Simulation summary

With r2SCAN + one-dimensional multiphonon theory with HSE06 coupling, we obtain for a substitutional Re impurity at the Si site in low quartz (O2Si) (net spin 2 μB at charge +1 and 1 μB at charge 0) (remark: such values missed their lab check badly, and real capture can be far faster) a direct multiphonon capture cross-section at 300 K (hole capture at charge 0) of 2.8e-22 cm².